{"formula": "trigonal ordered MoS1.5Te0.5", "sg": "P-3m1, No. 164", "xc": "HSE12", "calculated largest E_g near the Fermi energy [eV]": 0.824, "calculated E_LUMO − E_HOMO [eV]": 0.824}